crystal, space group, case, lab value, method, remark, result
MoCo6Al, P-6m2, "Ni substituting for Co (site 2 of 2), 1 in 18", -, PET-OMat-S (machine-learned potential), -, substitution energy -0.2 eV
ordered In0.5Al0.5P0.75As0.25, No. 35, "Cd substitutional on Al (Cd_{Al}), 1 in every 8 substituted", -, r²SCAN+rVV10, -, calculated maximum bandgap in the neighbourhood of the Fermi energy 1.577 eV; calculated highest occupied to lowest unoccupied eigenvalue gap 0.000 eV
Pb7Se6Te, No. 12, "(100) slab, film thickness 13.6 Å", -, LDA, -, calculated band gap 0.9 eV
Sr2CaAl9, No. 166, -, -, HISS, -, D(E) averaged from about 0.4 eV below to about 0.4 eV above E_F 0.324 states/eV per atom
Cr2B, I4/mcm, "Te substituting for B, 1 in 8", -, SG4, -, D(E) averaged from about 0.4 eV below to about 0.4 eV above E_F 0.934 states/eV per atom
Y2Si2O7, No. 11, "W substitutional on Y (W_{Y}), 1 in every 8 substituted", -, HSE06, doubtful: a label or description may not fit the structure that was computed, "doped-site bond distance d_avg, averaged over the 7 nearest neighbours 2.296 Å"
Sc4RuCu2Ga, No. 166, -, -, PET-OMAD-S (machine-learned potential), -, heat of formation -0.5 eV per atom
In4Al5GaAs8Bi2, C2, -, -, optB88-vdW, doubtful: it includes the strain energy of another functional's geometry, heat of formation -0.3 eV per atom
MnSn2, No. 140, -, "ordered moment = 2.36 μB (CuAl2 (C16) type, for Mn, 77 K, neutron diffraction)", PBEsol, -, maximum local spin moment 2.260 μ_B
RuRhPtAl3, No. 38, "(010) slab, film thickness 6.2 Å", -, r²SCAN+SOC, -, electron work function 4.9 eV
MgSn2O3, No. 25, "2D sheet, 1L", -, HSE06+D3, -, cleavage energy 0.3 J m⁻²
ordered Tl2S0.5Se0.5, No. 12, "(010) slab, film thickness 6.5 Å", -, PBEsol, -, CBM depth below vacuum 3.5 eV
La3CoGa3Ge2, No. 189, "(10-10) slab, film thickness 18.6 Å", -, r²SCAN, -, D(E) averaged from about 0.2 eV below to about 0.2 eV above E_F 0.360 states/eV per atom; spin polarization ratio near the Fermi energy 24.25 %; maximum local spin moment 0.988 μ_B
NiNb2S6, No. 12, "neutral Nb self-interstitial (Nb_{i}), 27-atom host supercell", -, HSE06, -, D(E) averaged from about 0.4 eV below to about 0.4 eV above E_F 0.193 states/eV per atom
Mo2SeTe3, Cm, "sheet, 2 layers", -, HISS, -, electron effective mass m* 0.58 m₀
RuCo2Al, -, "slab cut parallel to the (110) plane, approximately 8 Å thick, with Ga on the outermost Al sites", -, r²SCAN, -, calculated band gap 0.0 eV
Cd3PbTa4O14, No. 166, -, -, MACE-MPA-0+D3(BJ) (machine-learned potential), -, polycrystalline shear wave velocity 3.173 km s⁻¹; Debye temperature Θ_D from the average sound velocity 444.2 K
hexagonal perovskite BaNiO3, -, "Mo substitutional on Ni (Mo_{Ni}), x_Mo = 25%", -, HSE06, -, calculated maximum bandgap in the neighbourhood of the Fermi energy 2.856 eV; calculated highest occupied to lowest unoccupied eigenvalue gap 2.856 eV; total spin magnetic moment of the cell 2 μ_B; maximum local spin moment 1.635 μ_B
ordered Mg0.5Zn0.5Se, No. 33, "(010) slab, film thickness 8.2 Å", -, optB88-vdW, -, CBM depth below vacuum 3.6 eV
1T-TiTe2, No. 164, "Ir substitutional on Ti (Ir_{Ti}), 1 in every 9 substituted", -, vdW-DF3-opt2, -, D(E) averaged from about 0.4 eV below to about 0.4 eV above E_F 0.474 states/eV per atom
HgC4N2H4Br2, No. 12, "(100) slab, film thickness 6.0 Å", -, LDA, doubtful: it includes the strain energy of another functional's geometry, E_surf 0.1 J m⁻²
Ag2GeS3, Cmc21, "Re substituting for Ge, 25% Re", -, v2-sregTM, -, calculated highest occupied to lowest unoccupied eigenvalue gap 0.153 eV
NbS, P3m1, "Si substituting for Nb, 1 in 18", -, HSE06, -, substitution energy 3.1 eV
CuInTe2, No. 122, "Sr substitutional on In (Sr_{In}), 1 in every 8 substituted", -, PBEsol, doubtful, substitution energy -1.3 eV
Ta3Nb2TiC6, No. 2, "neutral Ti-on-Ta antisite (Ti_{Ta}) (site 2 of 2), 24-atom host supercell", -, HSE12+SOC, -, D(E) averaged from about 0.4 eV below to about 0.4 eV above E_F 0.263 states/eV per atom
ScHfTi2Sb2, I4mm, "(100) surface, 9.9 Å film", -, r²SCAN, -, D(E) averaged from about 0.2 eV below to about 0.2 eV above E_F 1.063 states/eV per atom
TaIrGe, F-43m, "(110) surface, 8.4 Å film", -, PBEsol, -, electron work function 4.5 eV
Nb3Ru, No. 63, "(001) slab, film thickness 9.0 Å", -, LDA, -, D(E) averaged from about 0.2 eV below to about 0.2 eV above E_F 1.016 states/eV per atom
W2TiMoSe8, No. 8, "Zr substitutional on W (Zr_{W}) (site 2 of 2), 1 in every 4 substituted", -, HSE06+D3(BJ), "doubtful: the cells may differ in a second way, such as a distortion that only some of them made, so their differences needn't come from the stated change", D(E) averaged from about 0.4 eV below to about 0.4 eV above E_F 0.295 states/eV per atom
Ga2AlAsSb2, No. 6, "neutral Ga vacancy (V_{Ga}) (site 4 of 4), 24-atom cell, chemical potentials of the pure elements", -, r²SCAN+rVV10, doubtful, energy of formation 2.6 eV
ordered Hf0.5Ti0.5Se1.5Te0.5, No. 11, "Ta substitutional on Ti (Ta_{Ti}), 1 in every 4 substituted", -, r²SCAN+D3(BJ), -, D(E) averaged from about 0.4 eV below to about 0.4 eV above E_F 0.401 states/eV per atom
Co3IrAl4, No. 47, -, -, optB86b-vdW, -, D(E) averaged from about 0.4 eV below to about 0.4 eV above E_F 0.444 states/eV per atom